formula  space group  system  theory  remark  isotropic hfcc for ¹⁹⁵Pt [MHz]
diamond cubic Si  Fd-3m  As on Si's site next to Pt on Si's site, charge 0, spin 1/2, about Cs symmetry, nucleus: Pt with 3 Si at 2.31 to 2.33 Å and 1 As at 2.43 Å, part of the defect and with the most spin  HSE06  transition-metal guests' couplings missed their lab check; much of the isotropic part may be the PAW potential's error; the orbital term is left out, and may be large  -319